Computed values

crystal & symmetry & method & n-type DOS effective mass [m_0] & conduction-band effective DOS at room temperature [cm^-3] & energy difference between the first and second conduction bands [eV] & effective mass (holes) [m_0] & effective hole mass for density of states calculations [m_0] & N$_{v}$ at room temperature [cm^-3] \\
\hline
orthorhombic Ca$_{3}$SiAs$_{4}$ & No. 62 & DFT (r2SCAN) & 1.8 & 6e+19 & 0.05 & 0.48 & 1.3 & 3.8e+19 \\